DFT results

compound & symmetry & case & theory & remark & result & observed \\
\hline
tetragonal BaZnAsF & No. 129 & (100) surface plane, 6.3 Å thick film & DFT-LDA & - & E$_{vac}$ − E$_{CBM}$ 3.11 eV & - \\
willemite-II Si$_{3}$N$_{4}$ & - & - & DFT (PBE) & - & mean high-frequency relative permittivity 4.696; orientationally averaged refractive index in the long-wavelength limit 2.167; Δn (n$_{e}$ − n$_{o}$) 0.000 & Si3N4 (amorphous): electronic permittivity 4.2; Si3N4 (phase not stated): refractive index 2.03 (at 589 nm) \\
orthorhombic CsRbSr$_{2}$Cl$_{6}$ & No. 38 & - & DFT (PBE) & - & polycrystalline transverse sound velocity 1.601 km/s; θ$_{D}$^el 163.7 K; hole effective mass (harmonic mean over directions) 1.811 mₑ & - \\
orthorhombic Na$_{2}$MnCl$_{4}$ & No. 55 & (010) surface plane, 11.7 Å thick film & DFT (PBEsol) & - & net spin moment 0.71 μ_B/atom & - \\
monoclinic Bi$_{2}$Sb$_{2}$Se$_{3}$Te$_{3}$ & No. 8 & 2D slab, 2L & PBE+D3(BJ) & doubtful & E$_{vac}$ − E$_{CBM}$ 5.15 eV & - \\
orthorhombic KSi$_{3}$P$_{3}$ & No. 62 & - & PET-OMAD-S (machine-learned potential) & - & Hill-averaged shear modulus G$_{H}$ 18.58 GPa; Young's modulus E in the Hill approximation 44.73 GPa; highest Γ-point phonon frequency of the simulation cell 502.6 cm⁻¹; Poisson's ratio (Voigt–Reuss–Hill average) 0.203; longitudinal sound velocity v$_{l}$ (polycrystalline) 4.675 km/s; polycrystalline transverse sound velocity 2.853 km/s & - \\
orthorhombic Al$_{2}$TaNbO$_{8}$ & No. 65 & - & r2SCAN meta-GGA & - & mean Ta–neighbor distance (6 nearest neighbors) 1.981 Å & - \\
tetragonal PbSnO$_{2}$ & No. 99 & 2D slab, 3L & rev-vdW-DF2 & doubtful & IP 5.60 eV & - \\